Calculations on an O vacancy with added N near the interface of amorphous Al2O3 on amorphous InGaZn4O7 (6.4 Å into the amorphous InGaZn4O7 from interface 1) with DFT (r2SCAN) (remark: one site in one model; a metastable level in HSE06; the glass itself may hold the carrier; includes a wider rearrangement of the stack; the same calculation in HSE06 missed its lab check) yield an ε(+1/0) − E_VBM, a-InGaZn4O7 of 0.82 eV.